formula  system  functional  remark  length of the shortest adsorbate-to-surface Cl-Al bond [Å]  length of the shortest adsorbate-to-surface Ti-O bond [Å]  shortest H···Cl hydrogen-bond distance (surface O-H donor) [Å]  largest Ti-Cl bond length change upon adsorption [Å]
TiCl4 adsorbed on hydroxylated α-Al2O3(1-102), with 4.1 terminal OH and 4.1 bridging OH per nm²  coverage 0.82 per nm², intact  r²SCAN+rVV10  a bond of the surface opens  2.31  1.91  2.21  0.381